Calculated properties

sapphire (Al2O3), F substitutional on O complexed with an Al vacancy, charge 0, spin 1, about C1 symmetry, nucleus: Al with 6 O at 1.82 to 1.98 Å, 1.93 Å from the atom with the most spin by PBEsol on HSE06 geometries => quadrupole coupling constant C_Q(²⁷Al) 3.28 MHz, ∫(ρ↑ − ρ↓) dV over the atom's Voronoi cell -0.003 electrons